First-principles data

MnIn2GaO6 (P1)
functional: r2SCAN+U shifted to the HSE06 gap
refractive index at long wavelengths: 2.08
electronic permittivity: 4.32
refractive index at 589 nm: 2.15
birefringence at long wavelengths: 0.152
birefringence at 589 nm: 0.172
Abbe number: 16

Tl4Cd3F10 (I4/mmm)
functional: r2SCAN shifted to the HSE06 gap
refractive index at long wavelengths: 1.78
electronic permittivity: 3.16
refractive index at 589 nm: 1.81
birefringence at long wavelengths: 0.011
birefringence at 589 nm: 0.012
Abbe number: 31

Pb2MgUO6 (P21/c)
functional: r2SCAN shifted to the HSE06 gap
refractive index at long wavelengths: 2.29
electronic permittivity: 5.27
refractive index at 589 nm: 2.39
birefringence at long wavelengths: 0.076
birefringence at 589 nm: 0.083
Abbe number: 18

AgSn<sub>4</sub>P<sub>6</sub>O<sub>24</sub> (P-1, No. 2)
functional: r2SCAN shifted to the HSE06 gap
refractive index at long wavelengths: 1.87
electronic permittivity: 3.51
refractive index at 589 nm: 1.56
birefringence at long wavelengths: 0.253
birefringence at 589 nm: 0.208
onset of direct absorption at 1 per μm: 1.33 eV

UPCl<sub>10</sub> (P-1, No. 2)
functional: r2SCAN+rVV10 shifted to the HSE06 gap
refractive index at long wavelengths: 1.78
electronic permittivity: 3.16
refractive index at 589 nm: 1.81
birefringence at long wavelengths: 0.012
birefringence at 589 nm: 0.013
Abbe number: 35
observed: UPCl10 (phase not stated): refractive index = 1.7 (at 589 nm, middle principal value)

MnP4O11 (P-1)
functional: r2SCAN+U shifted to the HSE06 gap
refractive index at long wavelengths: 1.58
electronic permittivity: 2.51
refractive index at 589 nm: 1.60
birefringence at long wavelengths: 0.018
birefringence at 589 nm: 0.018
Abbe number: 74

PdCdF<sub>6</sub> (R-3, No. 148)
functional: r2SCAN shifted to the HSE06 gap
refractive index at long wavelengths: 1.76
electronic permittivity: 3.11
refractive index at 589 nm: 1.81
birefringence at long wavelengths: 0.027
birefringence at 589 nm: 0.031
Abbe number: 23

RbYSe<sub>2</sub>O<sub>8</sub> (P-3, No. 147)
functional: r2SCAN shifted to the HSE06 gap
refractive index at long wavelengths: 1.62
electronic permittivity: 2.62
refractive index at 589 nm: 1.63
birefringence at long wavelengths: 0.025
birefringence at 589 nm: 0.026
Abbe number: 55